Crystal, System, Theory, Remark, Result
polar orthorhombic (Pca21) ZrO2 with Ge on 3.12% of the cation sites, "stress-free, one quasi-random Zr31GeO64 cell", r²SCAN+rVV10, not checked against measurements, lattice constant a 5.281 Å; lattice constant b 5.051 Å; lattice constant c 5.076 Å
"Li–Al pair (neutral atoms, isolated)", "head-on approach along the lowest potential curve found, at the stated c.m. energy", scalar-relativistic PBE0, not checked against measurements, distance of closest approach (at 1000 eV) 0.1969 Å; distance of closest approach (at 3000 eV) 0.1028 Å